Simulation summary

PBEsol predicts that Ru3Ni (space group Immm) has a volume per atom of 13 Å³ per atom.
GLLB-SC gives CdZn3Te4 (space group Cm, monoclinic) (-0.75% (001) biaxial strain) a m_h* (harmonic average over directions) of 0.216 m_e.